Task: estimate the ωB97M-V//r²SCAN+rVV10 result for WCl5 adsorbed on hydroxylated monoclinic HfO2(-111), with 2.3 terminal OH, 2.3 bridging OH and 2.3 H2O per nm² (coverage 0.76 per nm², intact) (remark: not checked against measurements; a bond of the surface opens).
Answer: adsorbate binding energy Eb (more negative = stronger binding) -3.41 eV

Q: What does RPBE on rescaled rev-vdW-DF2 geometries give for substitutional Ru at a site 3.9 Å below the Pd(100) surface (remark: the same calculation in rev-vdW-DF2 missed its lab check on pure metals)?
A: The ΔE_sub (Ru from Ru(s), Pd to Pd(s)) is 0.49 eV.

Q: What does LDA give for La,Ga-codoped polar orthorhombic (Pca2_1) ZrO2 with La on 3.12% and Ga on 3.12% of the cation sites and compensating vacancies on 1.56% of the O sites (stress-free, one quasi-random Zr30LaGaO63 cell, single domain, axis 1 the long one and 3 along the polarization as counted from fluorite) (remark: not checked against measurements)?
A: The e33 piezoelectric coefficient is -2.03 C m⁻², the e31 piezoelectric coefficient is -1.18 C m⁻², the e32 piezoelectric coefficient is -1.90 C m⁻², the e15 piezoelectric coefficient is -0.13 C m⁻² and the e24 piezoelectric coefficient is 0.60 C m⁻².

Task: estimate the HSE result for threefold-coordinated Ge atom bonded to two Ge and one O, close to the GeO2/Ge(001) interface (0.8 Å into the Ge from interface 1, Fermi level at the VBM of Ge, against H2 molecules) (remark: one site in one model; not checked against measurements).
Answer: formation energy of the defect in charge state +1 relative to the same site passivated by hydrogen 0.72 eV, formation energy of the defect in charge state 0 relative to the same site passivated by hydrogen 0.68 eV and formation energy of the defect in charge state -1 relative to the same site passivated by hydrogen 0.93 eV

Task: estimate the r²SCAN + a Boltzmann size-effect model result for Ti2PbC MAX phase ((11-20) top surface, current along [1-100], single crystal with fully diffuse surfaces) (remark: not checked against measurements; its bulk resistivity comes from a calculation that missed its lab check).
Answer: thin-film resistivity at 295 K and 5 nm thickness 24.2 micro-ohm cm, thin-film resistivity at 295 K and 10 nm thickness 19.5 micro-ohm cm and thin-film resistivity at 295 K and 20 nm thickness 17.0 micro-ohm cm

Q: What does B3LYP-D4/C-PCM give for the intermediate in the aqueous cleavage of the Si-C bond of Si(OH)3-CH2SiH3 (a cluster model of SiC or SiCO) by two HF (3 further explicit waters, etchant at 1 mol/L, its parts already together, associative path; at this point: adduct)?
A: The silicon–carbon separation along the bond to the leaving group is 1.873 Å, the interatomic distance between Si and F in the new bond is 1.747 Å and the angle between the newly formed bond and the leaving-group bond is 91 deg.

Task: estimate the CCSD(T)//ωB97X-D3(BJ) result for the gas-phase dissociative ionization e⁻ + NHiPr → MeCH=NH + CH3⁺ + 2 e⁻ (parent molecule: isopropylaminyl radical) (remark: not checked against measurements).
Answer: thermochemical onset at 0 K 10.47 eV

Q: What does ωB97M-V//ωB97X-D3(BJ) give for the gas-phase dissociation Ga(allyl)3 → Ga(allyl)2 + allyl (remark: not checked against measurements)?
A: The bond dissociation energy D_0 is 2.45 eV.